Calculated properties

Calculations on HfS3 (P21/m) (+1.5% uniaxial strain along [100]) with HSE06+D3 yield a longest distance from S to its first shell of neighbours of 2.724 Å and a mean transverse strain of -0.211 %.
Calculations on C22H24S2 (P-1, No. 2) (under 0.5 GPa) with HSE06+D3 yield a longest distance from S to its first shell of neighbours of 1.733 Å and a change in volume of -4.149 %.
Calculations on NbSTe (Cm) (at 3 GPa) with r2SCAN+rVV10 yield a longest distance from S to its first shell of neighbours of 2.522 Å and a change in volume of -6.578 %.
With DFT-HSE06, we obtain for RbKH2S2O6 (P1) (-3% uniaxial strain along [001]) a longest distance from S to its first shell of neighbours of 1.619 Å and a mean transverse strain of 0.794 %.
With DFT-HSE06, we obtain for Ir2Sn2SeS (Pc, No. 7) (+2.4% biaxial strain parallel to (010)) a longest distance from S to its first shell of neighbours of 2.704 Å and a strain normal to the (010) plane of -1.258 %.
With HSE06+D3, we obtain for ZrSn2S2Se4 (Cm, No. 8) (under 1 GPa) a longest distance from S to its first shell of neighbours of 2.646 Å and a change in volume of -4.511 %.
With DFT-PBEsol, we obtain for Cu2CoSnS4 (Fmm2, No. 42) a longest distance from S to its first shell of neighbours of 2.477 Å.
With DFT-HSE06, we obtain for MgHg2S3 (Cc, No. 9) (-2.4% [010] uniaxial strain) a longest distance from S to its first shell of neighbours of 2.561 Å and a mean transverse strain of 0.820 %.
With DFT-HSE06, we obtain for Ge6SSe4Te (Cm, No. 8) (under 3 GPa) a longest distance from S to its first shell of neighbours of 3.060 Å and a change in volume of -7.048 %.
Calculations on C12H4I4Se2S4 (P-1, No. 2) with r2SCAN+rVV10 yield a longest distance from S to its first shell of neighbours of 1.722 Å.
With r2SCAN+D3(BJ), we obtain for C6H9N3S2 (P21, No. 4) (-2.4% biaxial strain parallel to (001)) a longest distance from S to its first shell of neighbours of 1.674 Å and a strain normal to the (001) plane of 0.214 %.
With DFT-HSE06, we obtain for Ag4SnSiS6 (Cm, No. 8) ([100], [010] shear strain component = +1.5%) (remark: doubtful: the result may have an error that comes from the set-up or the analysis) a longest distance from S to its first shell of neighbours of 2.601 Å.
Calculations on C18H10S4 (P-1, No. 2) (under 2 GPa) with r2SCAN+D3(BJ) yield a longest distance from S to its first shell of neighbours of 1.749 Å and a change in volume of -11.66 %.
With DFT-r2SCAN, we obtain for Cu2ZnSnS4 (Ama2) (+1.6% uniaxial strain along [100]) a longest distance from S to its first shell of neighbours of 2.527 Å and a mean transverse strain of -0.563 %.
With rVV10, we obtain for C20H8N2S4 (P21, No. 4) (under 3 GPa) a longest distance from S to its first shell of neighbours of 1.745 Å and a change in volume of -12.02 %.
Calculations on Sc4ZrS (C2/c, No. 15) (under 2 GPa) with DFT-r2SCAN yield a longest distance from S to its first shell of neighbours of 2.527 Å and a change in volume of -2.731 %.